## Rb2VPoSe2 (C2/m)
r2SCAN+rVV10 results
formation enthalpy: -1.04 eV/atom